With r2SCAN+rVV10, we obtain for Zr(NMe2)4 adsorbed on bare InP(110) (coverage 0.68 per nm², intact) a shortest Zr(adsorbate)-P(surface) bond length of 2.87 Å, a shortest N(adsorbate)-In(surface) bond length of 2.29 Å, a largest change in zirconium-nitrogen bond length on adsorption of 0.164 Å and a largest change in carbon-nitrogen bond length on adsorption of 0.024 Å.